First-principles data

WSSe in P-3m1 was studied in rev-vdW-DF2, where its average volume per atom equals 19.3 Å³ per atom.